| compound | system | method | remark | outward kinetic energy left to the C once it has escaped (estimated after a recoil of 20.66 eV) [eV] | outward kinetic energy left to the C once it has escaped (estimated after a recoil of 24.05 eV) [eV] |
|---|---|---|---|---|---|
| 4H-SiC(0001), with one OH on each top Si atom | recoil ejection of C from the surface, C bonded to 4 Si atoms of the slab and 2.67 Å lower than the highest atom, initial velocity along the outward normal, 0.98 nm² supercell, T = 0 K | r2SCAN molecular dynamics | not checked against measurements | 1.02 | 5.55 |